Simulation summary

CuAl [C2/m], Ti on Al's site, the 2d Al site, cell with β = 125° by DFT-r2SCAN (remark: not checked against measurements) → formation energy relative to that of Ti's most stable site (extreme Cu-rich limit, where a native defect costs no energy) 0.36 eV, formation energy relative to that of Ti's most stable site (extreme Al-rich limit, where a native defect costs no energy) 0.79 eV, formation energy relative to that of Ti's most stable site (chemical potentials midway between their two extremes) 0.36 eV